Simulation summary

With r²SCAN with semicore states, we obtain for an O atom (bonded to 1 In, 1 Ga and 2 Zn at 1.86 to 2.35 Å) (the lower in coupling of 2 such) in amorphous 5:1:3 indium-gallium-zinc oxide (pristine, quenched model 1) (remark: such values missed their lab check; a learned potential made the glass) an oxygen-17 quadrupolar coupling C_Q of -1.41 MHz. With r²SCAN-D4/SMD//B3LYP-D4, we obtain for aqueous Ge-O scission with OH⁻ as the etching species (Ge(OH)₃-OGeH₃ cluster for GeO₂) (3 additional explicit water molecules, 1 M etchant, associative mechanism) (remark: this method missed its lab check) a ΔG‡(25 °C, largest rise from reactants or any earlier minimum) of 32.1 kJ/mol and a log10 of the reaction rate per bond in 1/s from the Eyring equation at 25 °C with 1 M etchant of 7.2.